Computed values

compound	symmetry	theory	result
Na₂Co₂MnO₆	C2/m, monoclinic	r2SCAN+U	hole effective mass at 18° from [101̄] 3.3 m_0; hole effective mass at 9° from [101] 3.8 m_0; hole effective mass along the b axis 4.5 m_0
K2Pt(PO4)2	P-3	r²SCAN	hole effective mass in the ab plane 8.1 m_0; c-axis hole mass m_h,c 36 m_0
BaCa₂RhO₅	Immm, orthorhombic	r²SCAN	hole effective mass along a 1.7 m_0; hole effective mass along the b axis 3.3 m_0; c-axis hole mass m_h,c 36 m_0
Ba₃AlAs₃	Pnma, orthorhombic	r2SCAN+rVV10	hole effective mass along the b axis 0.53 m_0; c-axis hole mass m_h,c 1.8 m_0; hole effective mass along a 6.5 m_0
Ca₂Hf₃O₈	C2/m, monoclinic	r²SCAN	hole effective mass along a 1.8 m_0; hole effective mass along the b axis 2.8 m_0; effective mass of holes along c* 6.0 m_0
Mg₂ScUN₄	P2/m, monoclinic	r²SCAN	hole effective mass along the b axis 12 m_0; effective mass of holes at 3° to the a-axis 14 m_0
La₃EuO₄Cl₄	Pmm2, orthorhombic	r²SCAN	hole effective mass along a 3.3 m_0; hole effective mass along the b axis 6.1 m_0; c-axis hole mass m_h,c 10 m_0
BaAsS₂	P2₁/c, monoclinic	r2SCAN+rVV10	effective mass of holes at 5° to the a-axis 0.59 m_0; m_h at 5° to the (001) plane normal 2.6 m_0; hole effective mass along the b axis 7.6 m_0